Calculated properties

hydrogen-passivated Ge(100)-2×1 surface with one hydrogen atom on each dimer atom, etch step (*Ge)2(*GeH)Ge• + NF3(g) → (*Ge)2(*GeH)GeF + NF2(g) (the dangling bond taking F from NF3), A_cell = 1.28 nm² by r²SCAN+rVV10 => change in zero-point energy from the adsorbed reactant to the transition state -0.05 eV, ZPE correction to ETS (referenced to the separated reactants) -0.04 eV, vibrational zero-point correction to ΔE_ads of the unreacted molecule 0.01 eV, ΔE_ZPE (separated reactants → separated products) -0.05 eV
hydroxylated (001) surface of monoclinic HfO₂ with 7.6 bridging OH groups per nm², C atom (bonded to H, O and 2 C) of intact adsorbed iPrOH, coverage 0.95 × 10¹⁴ cm⁻² by PBEsol ΔSCF on r²SCAN+rVV10 geometries (remark: its lab check passed, but had no case like this) => C 1s core ionization energy (relative to the vacuum level of the surface with no adsorbate, calibrated using one experimental peak) 292.05 eV